First-principles data

Crystal & Space group & Theory & Result & experimental value \\
\hline
zinc-blende CdS & - & HSE06 with spin-orbit coupling & theoretical band gap 2.08 eV & band gap 2.4 eV (sphalerite) \\
Al2 Rh2 Si1 & P$\bar{3}$m1 & r2SCAN meta-GGA & energy of formation -0.84 eV/atom & - \\
Ba1 O5 Ra4 & P6$_{3}$/mmc & r2SCAN meta-GGA & energy of formation -2.56 eV/atom & - \\
Mn1 N2 Sb4 Th3 & P4/nmm & r2SCAN meta-GGA & volume 24.5 Å³/atom & - \\